Calculated properties

* monoclinic HfO2 (space group P21/c), Sr on Hf's site next to a vacancy of O, charge +1, spin 1/2, on the O site with 3 Hf at a mean 2.08 Å, about C1 symmetry, nucleus: Hf with 7 O at 2.02 to 2.26 Å, 4.19 Å from the atom with the most spin: DD-PBE0 on HSE06 geometries (remark: this charge is never the stable one; the isotropic part lacks core polarization) isotropic ¹⁷⁷Hf hyperfine coupling a 1.98 MHz, axial ¹⁷⁷Hf hyperfine coupling b (A∥ = a + 2b) 1.17 MHz